cubic As4O6; r2SCAN+D4; magnetization M: 0.00 μ_B/atom
SmTaON2 perovskite; DFT-PBE; density: 9.70 g cm⁻³; energy relative to competing phases: 14 meV/atom
Ag2HgI4 [I-4]; r2SCAN+D4; density: 5.92 g cm⁻³; energy relative to competing phases: -1 meV/atom; vs experimental value: density 6.02 g/cm³
cubic TiCoRuGe [No. 216]; DFT (r2SCAN); shear modulus G: 83 GPa; modulus of elasticity in tension: 220 GPa
KAg3S2 [C2/m]; r2SCAN+rVV10; volume: 21.6 Å^3/atom
rhombohedral Li2SrCa2O4 [No. 166]; DFT (r2SCAN); volume: 12.7 Å^3/atom
orthorhombic PbHfS3 [No. 62]; r2SCAN+rVV10; density: 6.81 g cm⁻³; energy relative to competing phases: -17 meV/atom; energy of cohesion: 5.17 eV per atom; vs experimental value: density 6.84 g/cm³ (orthorhombic, X-ray density)
cubic CaNi3Mn4O12 [No. 204]; r2SCAN+U; largest local moment: 2.56 μB; μ0M: 0.37 T; energy gain of the FM state over the most stable alternative spin configuration: -41 meV per magnetic atom